At the PBEsol level, N diffusion along the Cu(111)/Al-terminated α-Al₂O₃(0001) coincidence interface (commensurate 13:4 interface supercell, rotated 13.9°, Al₂O₃ strained -4.2%/-4.2%) (remark: the same calculation in r2SCAN missed its lab check; an idealized interface; the cell's two interfaces act on each other across the thin layer) shows an energy of N in the substitutional position above its ground-state configuration there of 0.04 eV and an E(N_i) − E(most stable N state there) of 0.00 eV. At the PBEsol level, N diffusion along the Σ11 (332)[1-10] symmetric tilt grain boundary in bcc Ta (remark: the same calculation in r2SCAN missed its lab check) shows an energy of N in the substitutional position above its ground-state configuration there of 2.11 eV and an E(N_i) − E(most stable N state there) of 0.00 eV. At the RPBE level, nitrogen diffusion along the (112̄2)[11̄00] symmetric tilt grain boundary in hexagonal close-packed ruthenium (remark: the same calculation in r2SCAN missed its lab check) shows an energy of N in the substitutional position above its ground-state configuration there of 1.35 eV and an E(N_i) − E(most stable N state there) of 0.00 eV.